Compound, Case, Functional, Remark, Result
gas-phase ion-pair formation e⁻ + GaCl2(dmae) → GaCl(dmae)⁺ + Cl⁻ + e⁻, dmae: 2-dimethylaminoethoxo, PBE0-D3(BJ)//ωB97X-D3(BJ), not checked against measurements, thermochemical threshold at 0 K 7.06 eV
Cu-decorated Σ3(111)/[1-10] coherent twin GB in fcc-Ir, "substituting for Ir, 5.21 solute atoms per nm²", PBEsol + Landauer transport, the same calculation in r2SCAN missed its lab check on pure metals' clean boundaries; may not be converged, solute contribution to the specific grain boundary resistance 0.388 fΩ m²; RA product 0.485 fΩ m²; electron reflection coefficient R (mean) 48.1 %; Landauer conductance per unit cross-sectional area 0.9934 ×10¹⁵ S/m²
H_i in a-Ga-Zn-O (Ga:Zn = 1:5), "charge -1, as a hydroxyl whose O is bonded to Zn at 2.05 Å, Zn at 2.13 Å, Zn at 2.47 Å, with the next O 2.69 Å from H", DFT-r2SCAN, a learned potential made the glass; this method's wavenumbers just missed their lab check, harmonic O-H stretching frequency 3732 cm^-1; O–H bond length 0.965 Å; net atomic charge of H from Bader analysis 0.54 e
"Cu single atom on free-standing 1L 1H-MoS2 with an opposite-face S divacancy at minimum separation, at 6% biaxial tensile strain", "where it lands, in a periodic sheet of 79 atoms", r²SCAN+rVV10, -, HOMO energy relative to the vacuum level on the atom's side -5.69 eV; LUMO energy referenced to vacuum at the atom-bearing face -5.31 eV
reaction Mo((CH3)3CN)2* → Mo((CH3)3CN)* + (CH3)3CN* on Si-terminated Mo3Si(110), -, harmonic transition-state theory on optB88-vdW//rev-vdW-DF2, the same calculation in rev-vdW-DF2 missed its lab check on barriers, "log₁₀ of the forward rate constant kf (s⁻¹) at 200 °C -0.7; log₁₀ of the forward rate constant kf (s⁻¹) at 300 °C 1.6; log₁₀ of the forward rate constant kf (s⁻¹) at 400 °C 3.1; log10 of the reverse rate constant in s⁻¹ at 300 °C, per site at unit coverages 4.9"
one Sb atom on a substrate-free 1H-MoSe2 single layer with an isolated Se vacancy in the upper atomic plane of Se, -, r²SCAN+rVV10, not checked against measurements, "through-layer migration barrier for an atom landing on the upper face, relative to its landing site 6.70 eV; out-of-plane diffusion barrier across the sheet from the bottom side, from the landing site 3.48 eV"
the aqueous cleavage of the Si-O bond of Si(CH3)3-OSiH3 (a cluster model of a low-k organosilicate) by HF2⁻, "3 further explicit waters, etchant at 1 mol/L, associative path", ωB97M-V/SMD//B3LYP-D4, this method missed its lab check, "free energy of activation ΔG_act (25 °C, max. rise from reactants or any prior minimum) 81.7 kJ mol⁻¹; log10 of the pseudo-first-order Eyring rate constant per bond in s⁻¹ at 25 °C and 1 mol/L etchant -1.5; log10 of the bimolecular Eyring rate constant per bond (L mol⁻¹ s⁻¹, 25 °C, dilute limit) -1.5"
underdense amorphous InGaZnO4 of density 5.53 g/cm³, "O atom (bonded to 3 In and 1 Zn; to 3 In without the defect; 3.51 Å from the defect) at interstitial H (charge +1; as a hydroxyl; nearest metals Zn at 2.6 Å, In at 2.7 Å, In at 2.8 Å, Ga at 3.2 Å and Ga at 3.2 Å)", LAK on r²SCAN geometries, such values missed their lab check; a learned potential made the glass; includes a lasting rearrangement of the glass, nuclear quadrupole coupling constant C_Q of ¹⁷O 1.85 MHz
gas-phase ligand exchange Rh(cod)Cp + Al(CH3)3 → Rh(CH3)(cod) + Al(CH3)2Cp, "cod: 1,5-cyclooctadiene", ωB97X-D3(BJ), -, entropy of reaction at 298 K and 1 bar 21.2 J/(mol K); ΔZPE_rxn -0.8 kJ mol⁻¹
6-atom Ir cluster on the Mo(110) surface, unreacted with the surface, RPBE, the same calculation in r2SCAN+rVV10 missed its lab check, energy of the heaped or upright form less the flat-lying form 2.79 eV
biaxially strained (−1.5%) clean Si(001)-(2×1), "neutral Ga atom on Si's site, 2.29 nm² cell", RPBE//r²SCAN+rVV10, r2SCAN+rVV10 missed its lab check; includes a rearrangement of the surface; may include the trapping of the dopant's carrier, "layer-9-to-layer-4 segregation energy, inter-row position, negative values favour segregation -0.04 eV; E(layer 4, under a dimer row) − E(layer 9) -0.08 eV"
"thulium-doped HfO2 in the polar Pca2_1 phase, Tm on 12.5% of cation sites with compensating V_O on 3.12% of O sites", "stress-free, one quasi-random Hf28Tm4O62 cell, single domain, axis 1 the long one and 3 along the polarization as counted from fluorite", DFT-PBEsol, not checked against measurements, stress-form piezoelectric constant (e33) -0.59 C/m2; stress-form piezoelectric constant (e31) 0.09 C/m2; stress-form piezoelectric constant (e32) -0.97 C/m2; stress-form piezoelectric constant (e15) 0.27 C/m2; stress-form piezoelectric constant (e24) 0.70 C/m2
amorphous Ta2O5 with 4.7 OH per 100 Å² of surface, "bis(ethylcyclopentadienyl)ruthenium adsorbed on a full inhibitor layer of acetic acid (bound by AcOH + OH* → C2H3O2* + H2O; 3.9 per nm²), 1.27 nm² cell, gas at 10 Pa", transition-state theory on rev-vdW-DF2//r²SCAN+rVV10, not checked against measurements; one patch of a glass that a learned potential made; the slab has a lower form; with estimated vibrations, "log10 of the equilibrium fractional coverage of the molecular (non-dissociated) precursor state at 250 °C, ignoring its reactions -8.4"
2H-molybdenum(IV) selenide, Hf substitutional on Mo (Hf_Mo), r²SCAN+rVV10 with HSE06 band edges, -, lowest stable defect charge state -2 e
an isolated pair of neutral Sn and Hg atoms, "lowest electronic state found, classical scattering by the repulsive part of the potential, by centre-of-mass energy", scalar-relativistic r²SCAN, not checked against measurements, momentum transfer cross-section σmt at a collision energy of 100 eV 5.85 Å²; momentum transfer cross-section σmt at a collision energy of 300 eV 3.88 Å²; momentum transfer cross-section σmt at a collision energy of 1000 eV 2.23 Å²; momentum transfer cross-section σmt at a collision energy of 3000 eV 1.25 Å²
amorphous phase of In-Ga-Zn-O with 2:1:2 cation stoichiometry, "Ga atom (neighbours O at 1.83, 1.90 and 1.91 Å; nearest metal Zn at 2.86 Å; 1.88 Å from the defect) with the most spin in its sphere at an O vacancy (charge +1; the missing O was bonded to 1 In and 2 Ga; nearest metals Ga at 1.7 Å, Ga at 1.9 Å, In at 2.6 Å, Ga at 3.1 Å and Zn at 3.4 Å)", DFT-r2SCAN, not checked against measurements; a learned potential made the glass; this method's Ga and In couplings were 30 to 70% too small in two measured radicals; the isotropic part lacks core polarization; this form is never the stable one in HSE06, ⁶⁹Ga isotropic hyperfine coupling constant 1094 MHz; ⁶⁹Ga hyperfine tensor eigenvalue closest to zero 1035 MHz; intermediate-magnitude principal value of the ⁶⁹Ga hyperfine tensor 1041 MHz; ⁶⁹Ga HFC tensor principal value of greatest magnitude 1207 MHz